We ran PBEsol, harmonic on AuInO₂ (P6₃/mmc) and found that its maximum phonon frequency (PBEsol) is 654 cm^-1, its largest imaginary phonon frequency from PBEsol (shown as negative, 0 if none) is 0 cm^-1 and its lowest zone-centre optic phonon wavenumber calculated with PBEsol (negative when imaginary) is 34 cm^-1.